First-principles data

α-Al2O3 (0001) (hydroxylated, bridging OH: 15.3 nm⁻²), O atom (in AlHO; bonded to H and Al) of the adsorbed product of the step (O)2AlCl* + H2O → (O)2Al(OH)* + HCl (earlier: AlCl3 monomer binds at O-H and loses Cl as HCl, then the grafted group loses Cl as HCl to another O-H), at a coverage of 0.73/nm²; PBEsol ΔSCF on r2SCAN+rVV10 geometries (remark: its lab check passed, but had no case like this; the product may have lower forms); EB(O 1s) (adsorbate-free surface E_vac = 0, calibrated to one experimental line): 535.50 eV; ΔEB(O 1s) relative to the substrate line: 1.16 eV
surface-fluorinated (-111)-oriented monoclinic HfO2 (fluorine areal density 18.3 nm⁻²), O atom (bonded to C and Si; one of 2 alike) of intact adsorbed Si(OEt)4, at a coverage of 0.76/nm²; r2SCAN ΔSCF on r2SCAN+rVV10 geometries (remark: its lab check passed, but had no case like this; the surface is metastable, as it has a lower form; a bond of the surface opens); EB(O 1s) (adsorbate-free surface E_vac = 0, calibrated to one experimental line): 539.18 eV; ΔEB(O 1s) relative to the substrate line: 1.34 eV; initial-state O 1s chemical shift referenced to the substrate signal: -0.14 eV; final-state component of the O 1s CLS (referenced to the substrate line): 1.48 eV
α-cristobalite SiO2(101) with 4.9 single silanols per nm², surface O atom (bonded to Si, and to Sb of the adsorbate; 0.3 Å below the adsorbate-free surface's top heavy atom) beside the adsorbed product of the step O-SbCl2* + H2S → O-SbCl(SH)* + HCl (earlier: SbCl3 binds at O-H and loses Cl as HCl), coverage 0.61 per nm²; r2SCAN ΔSCF on r2SCAN+rVV10 geometries (remark: its lab check passed, but had no case like this; the product may have lower forms; less sure, as electrons probably drifted into a level that the hole pulls down); EB(O 1s) (adsorbate-free surface E_vac = 0, calibrated to one experimental line): 537.02 eV; ΔEB(O 1s) relative to the substrate line: -0.96 eV; final-state component of the O 1s CLS (referenced to the substrate line): -0.77 eV
bare Si0.5Ge0.5(100), with buckled dimers (p(2×2)), O atom (bonded to Mo, and to Si of the surface) of intact adsorbed MoO2Cl2, coverage 0.82 per nm²; PBEsol ΔSCF on r2SCAN+rVV10 geometries (remark: its lab check passed, but had no case like this; one random arrangement of the alloy; at best metastable, as a reacted form is lower; less sure, as electrons probably drifted into a level that the hole pulls down); EB(O 1s) (adsorbate-free surface E_vac = 0, calibrated to one experimental line): 536.05 eV
clean MgO(100), surface O atom (bonded to 4 Mg, and to Ta of the adsorbate; 0.7 Å above the adsorbate-free surface's top heavy atom) beside intact adsorbed TaCl5, at a coverage of 0.71/nm²; r2SCAN ΔSCF on r2SCAN+rVV10 geometries (remark: its lab check passed, but had no case like this; a bond of the surface opens); EB(O 1s) (adsorbate-free surface E_vac = 0, calibrated to one experimental line): 535.37 eV; ΔEB(O 1s) relative to the substrate line: 1.50 eV; initial-state O 1s chemical shift referenced to the substrate signal: 2.31 eV; final-state component of the O 1s CLS (referenced to the substrate line): -0.81 eV
amorphous InGaZnO4 with 6.9 OH groups/nm², surface O atom (bonded to H and In; accepting an H bond from O, donating an H bond to O; level with the adsorbate-free surface's top heavy atom) beside the adsorbed product of the step O-Si(OEt)3* + H2O → O-Si(OH)(OEt)2* + EtOH (earlier: Si(OEt)4 binds at O-H and loses OEt as EtOH), at a coverage of 0.86/nm²; r2SCAN ΔSCF on r2SCAN+rVV10 geometries (remark: its lab check passed, but had no case like this; one small patch, and a learned potential made the glass; the surface is metastable, as it has a lower form; the product may have lower forms); EB(O 1s) (adsorbate-free surface E_vac = 0, calibrated to one experimental line): 535.40 eV; ΔEB(O 1s) relative to the substrate line: 0.86 eV; initial-state O 1s chemical shift referenced to the substrate signal: -0.29 eV; final-state component of the O 1s CLS (referenced to the substrate line): 1.15 eV
hydroxylated anatase TiO2(001), with 4.7 terminal OH per nm², surface O atom (bonded to H and 2 Ti; 1.4 Å below the adsorbate-free surface's top heavy atom) beside intact adsorbed Hf(NMe2)4, coverage 0.78 per nm²; r2SCAN ΔSCF on r2SCAN+rVV10 geometries (remark: its lab check passed, but had no case like this; the real surface's full reconstruction is left out; at best metastable, as a reacted form is lower); EB(O 1s) (adsorbate-free surface E_vac = 0, calibrated to one experimental line): 536.57 eV; ΔEB(O 1s) relative to the substrate line: 0.91 eV; initial-state O 1s chemical shift referenced to the substrate signal: -0.11 eV; final-state component of the O 1s CLS (referenced to the substrate line): 1.02 eV
bare Cu(111), O atom (bonded to N, and to Cu of the surface) of intact adsorbed Co(CO)3(NO), coverage 1.14 per nm²; PBEsol ΔSCF on r2SCAN+rVV10 geometries (remark: its lab check passed, but had no case like this); O 1s BE (vs. EF, one-point calibration to experiment): 530.55 eV
hydroxylated bixbyite In2O3(111), with 3.4 bridging OH per nm², surface O atom (bonded to In, and to Si of the adsorbate; 0.6 Å above the adsorbate-free surface's top heavy atom) beside the adsorbed product of the step O-H* + SiH2(NEt2)2 → O-SiH2(NEt2)* + HNEt2, coverage 0.56 per nm²; r2SCAN ΔSCF on r2SCAN+rVV10 geometries (remark: its lab check passed, but had no case like this; the product may have lower forms); EB(O 1s) (adsorbate-free surface E_vac = 0, calibrated to one experimental line): 534.59 eV; ΔEB(O 1s) relative to the substrate line: 0.72 eV; initial-state O 1s chemical shift referenced to the substrate signal: -0.30 eV; final-state component of the O 1s CLS (referenced to the substrate line): 1.02 eV
hydroxylated bixbyite Y2O3(111), with 3.1 bridging OH per nm², surface O atom (bonded to H and 3 Y; 0.6 Å below the adsorbate-free surface's top heavy atom) beside reacted acetic acid (split into C2H3O2 (on Y) and H (on O)), coverage 0.52 per nm²; PBEsol ΔSCF on r2SCAN+rVV10 geometries (remark: its lab check passed, but had no case like this; other products may be lower); EB(O 1s) (adsorbate-free surface E_vac = 0, calibrated to one experimental line): 535.77 eV; ΔEB(O 1s) relative to the substrate line: 2.62 eV
amorphous Si3N4 with 4.3 F and 4.3 NH per nm², O atom (bonded to H and C, and to Si of the surface; donating an H bond to N) of intact adsorbed MeOH, coverage 0.86 per nm²; HSE06 ΔSCF on r2SCAN+rVV10 geometries (remark: its lab check passed, but had no case like this; one small patch, and a learned potential made the glass; the surface is metastable, as it has a lower form); EB(O 1s) (adsorbate-free surface E_vac = 0, calibrated to one experimental line): 538.93 eV
hydroxylated wurtzite ZnO(0001), with 5.6 bridging OH per nm², surface O atom (bonded to Zn, and to B of the adsorbate; accepting an H bond from O; 0.5 Å above the adsorbate-free surface's top heavy atom) beside intact adsorbed BCl3, coverage 0.92 per nm²; r2SCAN ΔSCF on r2SCAN+rVV10 geometries (remark: its lab check passed, but had no case like this; the slab has an unscreened polarization field; the slab's own field lowers the top's lines by roughly 0.2 eV against the substrate's; at best metastable, as a reacted form is lower; a bond of the surface opens); EB(O 1s) (adsorbate-free surface E_vac = 0, calibrated to one experimental line): 533.65 eV; ΔEB(O 1s) relative to the substrate line: 0.38 eV; initial-state O 1s chemical shift referenced to the substrate signal: -0.60 eV
Ir(111)-(2×2) with 0.25 ML of O in fcc sites, O atom (bonded to C; O-C 1.14 Å; one of 4 alike) of intact adsorbed dicobalt hexacarbonyl tert-butylacetylene, at a coverage of 0.98/nm²; PBEsol ΔSCF on r2SCAN+rVV10 geometries (remark: its lab check passed, but had no case like this; at best metastable, as a reacted form is lower; a charge-transfer final state, so the main line may lie higher); O 1s BE (vs. EF, one-point calibration to experiment): 532.89 eV
bare C54-TiSi2(001), O atom (bonded to 2 Si and Ti of the surface) of reacted Mo(CO)6 (split into C6MoO5 (on Si and Ti) and O (on Si and Ti)), coverage 0.64 per nm²; r2SCAN ΔSCF on r2SCAN+rVV10 geometries (remark: its lab check passed, but had no case like this; the thin slab distorts; the surface is metastable, as it has a lower form; other products may be lower); O 1s BE (vs. EF, one-point calibration to experiment): 531.48 eV
amorphous Ta2O5 with 4.7 OH per nm², surface O atom (bonded to 2 Ta; 1.9 Å below the adsorbate-free surface's top heavy atom) beside the adsorbed product of the step O-H* + O-Ta(NMe2)4* → (O)2Ta(NMe2)3* + HNMe2 (earlier: Ta(NMe2)5 binds at O-H and loses NMe2 as HNMe2), coverage 0.79 per nm²; HSE06 ΔSCF on r2SCAN+rVV10 geometries (remark: its lab check passed, but had no case like this; one small patch, and a learned potential made the glass; the surface is metastable, as it has a lower form; the product may have lower forms); EB(O 1s) (adsorbate-free surface E_vac = 0, calibrated to one experimental line): 535.05 eV; ΔEB(O 1s) relative to the substrate line: -0.26 eV
clean hexagonal 4H-SiC(11-20), O atom (bonded to H and C, and to Si of the surface) of intact adsorbed EtOH, at a coverage of 0.93/nm²; HSE06 ΔSCF on r2SCAN+rVV10 geometries (remark: at best metastable, as a reacted form is lower); EB(O 1s) (adsorbate-free surface E_vac = 0, calibrated to one experimental line): 539.13 eV